Simulation summary

crystal; space group; method; result; observed
cubic Mg₃Ru₂; P4₁32; r2SCAN meta-GGA; "mass per unit volume 5.53 g/cm3; formation energy with respect to competing phases -138 meV atom⁻¹; cohesive energy 3.68 eV/atom; DOS at EF 0.36 per eV per atom"; -
tetragonal CaIrSi; P4/nmm; r²SCAN+rVV10; "mass per unit volume 7.42 g/cm3; cohesive energy 5.73 eV/atom; DOS at EF 0.46 per eV per atom"; -
LiNdO2; P3m1; r2SCAN meta-GGA; mass per unit volume 5.13 g/cm3; -
cubic CsNi₂F₆; Fd3̄m; r²SCAN+U; "mass per unit volume 4.62 g/cm3; formation energy with respect to competing phases 0 meV atom⁻¹; DOS at EF 0.16 per eV per atom"; -
orthorhombic La₂Rh₃Ge₅; Ibam; r2SCAN meta-GGA; "mass per unit volume 8.37 g/cm3; formation energy with respect to competing phases -5 meV atom⁻¹; cohesive energy 5.25 eV/atom; DOS at EF 0.53 per eV per atom"; -
Na3AuO; Pm-3m; r2SCAN meta-GGA; "mass per unit volume 5.03 g/cm3; formation energy with respect to competing phases 30 meV atom⁻¹"; -
AlPO4; C222; r2SCAN meta-GGA; "mass per unit volume 1.50 g/cm3; formation energy with respect to competing phases 33 meV atom⁻¹; cohesive energy 5.88 eV/atom"; AlPO4 (hexagonal, P3121): density = 2.59 g/cm³ (298 K)
CsCeNi4As4; P4/mmm; r2SCAN meta-GGA; "mass per unit volume 6.74 g/cm3; cohesive energy 4.11 eV/atom; DOS at EF 0.55 per eV per atom"; -